According to DFT (LDA), TiIr in Pm-3m has a N(E) within ~0.2 eV of EF of 1.540 states/eV per atom and a mean magnitude of the group velocity on the Fermi surface of 3.463 10⁵ m/s. According to OFR2, Fe2Rh5Pt in I4/mmm, no. 139 (under biaxial strain of -1.5% in the (001) plane) has a net spin moment of 0.97 μB per atom.